Simulation summary

When orthorhombic Mg2CdY3Cu3 in Amm2 ((001)-plane biaxial strain: -1.5%) is calculated with MS-PBEl, the DOS within ~0.2 eV of EF is 0.763 states/eV per atom.